HSE12s predicts that PtPdV6Si4 (Pm) has a N(E) within ~0.4 eV of E$_F$ of 0.418 states/eV per atom. LDA gives GaNiCo$_2$ (P4/mmm, tetragonal) (spins parallel) a N(E) within ~0.4 eV of E$_F$ of 1.332 states/eV per atom, a spin polarization near the Fermi level of -52.50 % and a max. atomic spin moment m$_s$ of 1.212 μB. WC gives RhNaAs (P2$_1$3, cubic) (on the lattice of SrRhAs) a N(E) within ~0.4 eV of E$_F$ of 0.624 states/eV per atom. PBEsol predicts that Nb$_3$ZrSi$_2$Sn$_2$ (P$\bar{6}$m2, hexagonal) (remark: doubtful) has a N(E) within ~0.4 eV of E$_F$ of 0.493 states/eV per atom. LDA gives AlGa$_2$N$_2$Sb (P6$_3$mc, hexagonal) (at 1.5 GPa) (remark: doubtful) a N(E) within ~0.4 eV of E$_F$ of 0.197 states/eV per atom. mBEEF predicts that TaCr3S8 (R-3m) (spins parallel) has a N(E) within ~0.4 eV of E$_F$ of 0.487 states/eV per atom, a spin polarization near the Fermi level of 67.50 % and a max. atomic spin moment m$_s$ of 2.897 μB. PBEsol gives CdPrRbSe$_3$ (Cmcm, orthorhombic) a N(E) within ~0.4 eV of E$_F$ of 0.934 states/eV per atom, a spin polarization near the Fermi level of 99.99 % and a max. atomic spin moment m$_s$ of 2.035 μB. HSEsol predicts that Os$_7$W$_6$ (R$\bar{3}$m, rhombohedral) has a N(E) within ~0.4 eV of E$_F$ of 0.639 states/eV per atom. PBEsol predicts that MnIn$_3$Mg$_2$S$_8$ (R$\bar{3}$m, rhombohedral) (at 1.5 GPa) has a N(E) within ~0.4 eV of E$_F$ of 0.182 states/eV per atom, a spin polarization near the Fermi level of 52.61 % and a max. atomic spin moment m$_s$ of 3.620 μB. r²SCAN predicts that Pt$_2$Mo$_2$NbSi$_6$ (Cm, monoclinic) has a N(E) within ~0.4 eV of E$_F$ of 0.467 states/eV per atom. r²SCAN gives Ag$_3$TeSe$_4$ (Cmmm, orthorhombic) (remark: doubtful) a N(E) within ~0.4 eV of E$_F$ of 0.441 states/eV per atom. r²SCAN gives In$_2$Pd$_2$Au$_7$ (Immm, orthorhombic) a N(E) within ~0.4 eV of E$_F$ of 0.305 states/eV per atom. r²SCAN gives Pd$_5$MnAs (P4/mmm, tetragonal) (spins parallel) a N(E) within ~0.4 eV of E$_F$ of 0.319 states/eV per atom, a spin polarization near the Fermi level of 23.49 % and a max. atomic spin moment m$_s$ of 4.217 μB. WC gives Pb$_2$Sr$_3$Ba$_3$SbGe$_3$ (C2, monoclinic) (-1% biaxial strain in the (010) plane) a N(E) within ~0.4 eV of E$_F$ of 0.508 states/eV per atom. HISS predicts that Ir2CoNiSi2 (P3m1) has a N(E) within ~0.4 eV of E$_F$ of 0.351 states/eV per atom. optB86b-vdW predicts that plutonium disilicide (Cmmm, orthorhombic) (remark: doubtful: the average over energy may be far from the value at the Fermi level itself, and can even change the other way) has a N(E) within ~0.4 eV of E$_F$ of 1.665 states/eV per atom.